First-principles data

* TiMnPtAl(110) slab (space group F$\bar{4}$3m, cubic), 6.3 Å film: r2SCAN meta-GGA mean distance to the closest neighbouring atom 2.547 Å, distance between the top and bottom atomic planes of the slab 5.149 Å, shortest interatomic distance d$_{min}$ 2.500 Å
* TaMo8 (space group I4/mmm): r2SCAN meta-GGA V/N 15.9 Å³ per atom